Simulation summary

hybrid DFT (HSE06) run on La6PtSe5(010) slab (space group C2/m), thickness t = 19.1 Å finished: calculated E_gap = 0.00 eV
optPBE-vdW run on In4Al2N3P3 (space group Cm), point defect S_{P} (next to 2 Al and 2 In), 1/9 substitution finished: N(E) within ~0.4 eV of EF = 0.081 states/eV per atom